DFT results

Formula	Symmetry	Functional	Result
La2Ir3PdSb4	P-4m2	DFT-r2SCAN	EFG tensor eigenvalue Vzz for La -2.11 ×10²¹ V/m²; EFG asymmetry parameter η at the La site 0.15; size of the La NMR quadrupolar coupling CQ 10.5 MHz; maximum lanthanum nuclear quadrupole resonance (NQR) frequency 2.24 MHz; EFG tensor eigenvalue Vzz for Pd 1.35 ×10²¹ V/m²; EFG asymmetry parameter η at the Pd site 0.00
CdThBr6	R-3, no. 148	r2SCAN+rVV10	EFG tensor eigenvalue Vzz for Cd -0.083 ×10²¹ V/m²; EFG asymmetry parameter η at the Cd site 0.00; EFG tensor eigenvalue Vzz for Th -3.12 ×10²¹ V/m²; EFG asymmetry parameter η at the Th site 0.00; size of the Th NMR quadrupolar coupling CQ 234 MHz; maximum thorium nuclear quadrupole resonance (NQR) frequency 70.3 MHz